First-principles data

- Ge2Se3S (space group Cm), holes: r2SCAN + spin-orbit coupling Seebeck coefficient at 300 K (doping 1e+18 per cm³) 640 μV/K, Seebeck coefficient at 300 K (doping 1e+19 per cm³) 443 μV/K, Seebeck coefficient at 300 K (doping 1e+20 per cm³) 253 μV/K, Seebeck coefficient at 300 K (doping 1e+21 per cm³) 100 μV/K